| formula | space group | case | theory | remark | E_vac − E_VBM [eV] |
|---|---|---|---|---|---|
| ordered InP0.6Sb0.4(100) | C2 | film 9.7 angstroms in thickness | HSE06 | - | 4.60 |
| Nb3TeI7 | P3m1 | 2D sheet, 3-layer-thick film | LDA | doubtful | 4.44 |
| AgBiSF2(110) | Cmcm | film 11.0 angstroms in thickness | vdW-DF-cx | - | 6.12 |
| AgPS(100) | Pnma | film 17.7 angstroms in thickness | optB88-vdW | - | 4.64 |
| Pb3Sn2STe4 | R3m | (11-20) surface, 4.4 Å film | PBEsol | - | 4.67 |
| K2OsO2Cl4(101) | I4/mmm | film 5.4 angstroms in thickness | r2SCAN | - | 6.40 |
| Mg2Cd3S4Se(11-20) | R3m | film 4.1 angstroms in thickness | LDA | - | 6.00 |
| HfZrSe3Te | C2/m | 2D sheet, 3-layer-thick film | r²SCAN-L | - | 5.27 |
| MgZn2S2Te(100) | Imm2 | film 10.0 angstroms in thickness | r2SCAN | - | 5.42 |
| NaLuPo2(11-20) | R-3m | film 4.4 angstroms in thickness | HSE06 | - | 5.54 |
| InGa4AlSb6(010) | Cm | film 6.5 angstroms in thickness | r2SCAN | - | 5.22 |
| InGa3N2Sb2 | Cm | (010) surface, 3.8 Å film | PBEsol | - | 5.12 |
| Ag2HfCl6 | P-31m | sheet, 4 layers | optB88-vdW | doubtful: the cell may not be fully relaxed | 7.19 |
| CaCuAs(110) | I41md | film 5.8 angstroms in thickness | HSEsol+SOC | doubtful: this k-mesh is coarse for a metal | 4.29 |
| Ca2Cu2PAs(11-20) | P-6m2 | film 6.1 angstroms in thickness | PBEsol | - | 4.16 |
| CsSrBiBr6 | P312 | (11-20) surface, 7.6 Å film | r2SCAN | - | 6.61 |
| Mo2S3Te | Pmc21 | sheet, 2 layers | LDA | doubtful | 5.94 |
| Sc2Zn2O5(10-10) | P-3m1 | film 8.3 angstroms in thickness | PBEsol | - | 5.87 |
| AgBGeO4(100) | I-4 | film 9.7 angstroms in thickness | LAK | - | 5.56 |
| CaPbO3(100) | Pnma | film 11.8 angstroms in thickness | MS-B86bl | - | 6.04 |
| BeZnS2(010) | Pmn21 | film 14.5 angstroms in thickness | r2SCAN | - | 6.22 |
| BeCdO2 | I-42d | (110) surface, 8.2 Å film | r²SCAN+rVV10 | - | 6.03 |
| SrPbSe2(11-20) | R-3m | film 6.5 angstroms in thickness | LDA | - | 3.93 |
| CsHgBrI2 | P21/m | (100) surface, 7.8 Å film | PBEsol | - | 5.74 |
| SrScCuTe3 | P21/m | (010) surface, 8.4 Å film | PBEsol | - | 4.74 |
| Rb2NaAs(10-10) | P63/mmc | film 9.3 angstroms in thickness | r2SCAN | - | 2.16 |
| Li2PtF6 | P42/mnm | (100) surface, 9.3 Å film | HISS | - | 9.78 |
| ordered Cd0.8Hg0.2Se(11-20) | R3m | film 4.3 angstroms in thickness | HSEsol | - | 6.23 |
| Cu2GeSSe2(100) | Cmc21 | film 5.8 angstroms in thickness | BLYP | - | 4.80 |
| Al3AsSb2(100) | I-4m2 | film 8.5 angstroms in thickness | TASK | - | 5.18 |
| InAl2B2As5(11-20) | R3m | film 5.7 angstroms in thickness | HSE06 | - | 4.82 |
| MgCdHg2Te4(11-20) | R3m | film 9.2 angstroms in thickness | r2SCAN | - | 5.43 |